{"formula": "ordered Zr0.25Ti0.75O2", "sg": "#115", "xc": "DFT-PBE", "remark": "doubtful", "hole effective mass (harmonic mean over directions) [m_0]": 1.905}
{"formula": "Mg2YNbO6", "sg": "#9", "xc": "HSE06@PBE", "calculated lowest direct bandgap [eV]": 5.571}
{"formula": "Al2CO", "sg": "#187", "xc": "DFT (LDA)", "cell volume per atom [Å³/atom]": 10.2}
{"formula": "NaNbN2", "sg": "R-3m", "case": "+2% biaxial strain in the (0001) plane", "xc": "DFT-r2SCAN", "hole effective mass (harmonic mean over directions) [m_0]": 0.336, "E_strain [meV per atom]": 13.85, "average in-plane normal stress (+ tensile, − compressive) [GPa]": 9.207}